{"compound": "SrO-terminated tetragonal SrTiO3 (001), bare before modification, with 2.5 O/nm² substituted by 2 F each", "system": "simulation cell with a 1.21 nm² cross-section parallel to the surface", "method": "r²SCAN+rVV10", "⟨q_Bader⟩ before modification, surface Sr sites taking up 2 added F [e]": 1.61, "mean atoms-in-molecules (AIM) Bader charge after the modification for surface Sr having 2 added F in its coordination shell [e]": 1.66, "average initial length of the Sr–O back bonds left unbroken by the modification, for surface Sr atoms that bond to 2 added F [angstrom]": 2.664, "average length of the unbroken Sr–O back bonds after surface modification, for surface Sr atoms with 2 added F attached [angstrom]": 2.785}
{"compound": "anatase TiO2(001) with 0.8 HBr per nm² adsorbed on the clean surface", "system": "simulation cell with a 1.28 nm² cross-section parallel to the surface", "method": "r²SCAN+rVV10", "remark": "a rebuilt layer, which a real surface needn't reach; the starting surface has a lower form", "⟨q_Bader⟩ before modification, surface O sites taking up 1 added H [e]": -1.10, "mean atoms-in-molecules (AIM) Bader charge after the modification for surface O having 1 added H in its coordination shell [e]": -1.13, "average initial length of the O–Ti back bonds left unbroken by the modification, for surface O atoms that bond to 1 added H [angstrom]": 2.195, "average length of the unbroken O–Ti back bonds after surface modification, for surface O atoms with 1 added H attached [angstrom]": 1.796}
{"compound": "initially bare ZrN(100), after replacing 9.5 N per nm² by 3 F each", "system": "0.84 nm² cell", "method": "r²SCAN+rVV10", "remark": "a rebuilt layer, which a real surface needn't reach; its electronic state is in doubt", "⟨q_Bader⟩ before modification, lifted surface Zr bonded to 6 added F [e]": 2.00, "mean Bader charge on the modified surface, lifted Zr bonded to 6 added F [e]": 2.86}
{"compound": "pristine 4H-SiC(11-20) slab after HF adsorption at 14.9 per nm²", "system": "simulation cell with a 1.07 nm² cross-section parallel to the surface", "method": "r²SCAN+rVV10", "remark": "a rebuilt layer, which a real surface needn't reach", "⟨q_Bader⟩ before modification, lifted surface Si bonded to 2 added F [e]": 2.74, "mean Bader charge on the modified surface, lifted Si bonded to 2 added F [e]": 3.16}
{"compound": "GaN(10-10) with one F atop each top-layer Ga and one H atop each top-layer N, after 4.1 HF/nm² uptake", "system": "simulation cell with a 0.99 nm² cross-section parallel to the surface", "method": "r²SCAN+rVV10", "remark": "a rebuilt layer, which a real surface needn't reach", "⟨q_Bader⟩ before modification, surface Ga sites taking up 1 added F [e]": 1.80, "mean atoms-in-molecules (AIM) Bader charge after the modification for surface Ga having 1 added F in its coordination shell [e]": 1.88, "average initial length of the Ga–N back bonds left unbroken by the modification, for surface Ga atoms that bond to 1 added F [angstrom]": 1.939, "average length of the unbroken Ga–N back bonds after surface modification, for surface Ga atoms with 1 added F attached [angstrom]": 1.984}
{"compound": "InP(110) surface carrying 10.9 adsorbed hydrogen atoms per nm², with no adsorbates beforehand", "system": "simulation cell with a 1.47 nm² cross-section parallel to the surface", "method": "r²SCAN+rVV10", "remark": "a rebuilt layer, which a real surface needn't reach", "⟨q_Bader⟩ before modification, lifted surface P bonded to 3 added H [e]": -0.82, "mean Bader charge on the modified surface, lifted P bonded to 3 added H [e]": 1.59, "average length on the unmodified surface of the back bonds to In that stay intact, for surface P later lifted and bonded to 3 added H [angstrom]": 2.509, "P–In bond length following modification, averaged over the intact back bonds of raised surface P bonded to 3 added H [angstrom]": 2.723}
{"compound": "(0001)-oriented AlN with NH2 (θ = 0.75) and NH3 (θ = 0.25) on separate top Al atoms, after Br-for-NH2 substitution at an areal density of 9.0 × 10¹⁴ cm⁻²", "system": "simulation cell with a 1.00 nm² cross-section parallel to the surface", "method": "r²SCAN+rVV10", "remark": "a rebuilt layer, which a real surface needn't reach; the polar slab has an unscreened field", "⟨q_Bader⟩ before modification, lifted surface Al bonded to 3 added Br [e]": 2.50, "mean Bader charge on the modified surface, lifted Al bonded to 3 added Br [e]": 2.41}
{"compound": "Si0.5Ge0.5(100)-(2×1) bearing one H on each dimer atom, following adsorption of 4.9 HCl per square nanometre", "system": "simulation cell with a 1.23 nm² cross-section parallel to the surface", "method": "r²SCAN+rVV10", "remark": "a rebuilt layer, which a real surface needn't reach; one random arrangement of the alloy", "⟨q_Bader⟩ before modification, lifted surface Si bonded to 3 added Cl [e]": 0.81}